When gallium(III) arsenide (GaAs) (space group No. 216) (uniaxial strain ε_zz, z ⊥ (110), ε_xx = ε_yy = ε_xy = 0) is calculated with DFT (r2SCAN), the Ga-As bond length (most elongated bond of this type) under a tensile strain of 0% is 2.455 angstrom, the Ga-As bond length (most elongated bond of this type) under a tensile strain of 1.2% is 2.470 angstrom, the Ga-As bond length (most elongated bond of this type) under a tensile strain of 3% is 2.493 angstrom, the Ga-As bond length (most elongated bond of this type) under a tensile strain of 6% is 2.535 angstrom, the Ga-As bond length (most elongated bond of this type) under a tensile strain of 9% is 2.579 angstrom and the Ga-As bond length (most elongated bond of this type) under a tensile strain of 12% is 2.627 angstrom.